Calculated properties

Co2InNa3O6 in No. 12 by HSE (remark: doubtful: it includes the strain energy of another functional's geometry) → energy of mixing from NaCoO2 and NaInO2 in the R-3m structure 63.26 meV/atom